Calculated properties

optB88-vdW run on Sc7In in Fm-3m, neutral In-on-Sc antisite defect (In_Sc) (next to 2 In and 10 Sc), Sc-rich limit, 32-atom supercell (remark: doubtful: it includes the strain energy of another functional's geometry) finished: E_form = 0.2 eV